Simulation summary

Crystal  Space group  Case  Functional  Largest on-site spin moment [Bohr magnetons]
CuIn2MnS4  I-42m  substitutional Zn impurity at the In site (Zn_{In}), 1/8 substitution  vdW-DF2  4.324